VBiMgO₅ (space group P2₁/c), +1.6% biaxial strain in the (001) plane by GGA-PBEsol -> E(ε) − E(0) 2.585 meV/atom, mean in-plane normal stress in the tension-positive convention 2.022 GPa
bcc titanium by GGA-PBEsol -> average DOS within approximately ±0.2 eV of the Fermi level 2.006 states/eV per atom, average Fermi velocity 3.245 10⁵ m/s
CoTi2 (space group Fm-3m) by optB88-vdW -> elastic stiffness constant C44 0.40 GPa, Poisson's ratio νH in the Hill approximation 0.454
Ti₂ZnCdO₆ (space group R3), -0.5% biaxial strain in the (0001) plane by GGA-PBEsol -> strain along the (0001) plane normal 0.484 %
GaCoNa₂O₄ (space group C2/m), +0.8% uniaxial strain along [010] by HSE03 -> calculated minimum vertical band gap 4.145 eV
PbCd2SeTe2 (space group Imm2), at 6 GPa by SevenNet-0 (machine-learned potential) (remark: doubtful: it relaxed to a cell whose proportions differ from the given one's by over 8%) -> mean atomic volume 32.5 A^3/atom
NiCoZrSi₂ (space group I4̄m2) by GGA-PBEsol -> average DOS within approximately ±0.2 eV of the Fermi level 0.706 states/eV per atom, electron spin polarization in an energy window around EF 9.85 %, maximum atom-resolved spin moment 0.353 μ_B, direction-averaged Drude plasma frequency 4.522 eV, ωp (basal plane) 3.829 eV, Drude plasma energy ħω_p along the c axis 5.658 eV
CoFe₂MnGe₂ (space group P3m1) by GGA-PBEsol -> total magnetic moment per atom 0.67 μ_B/atom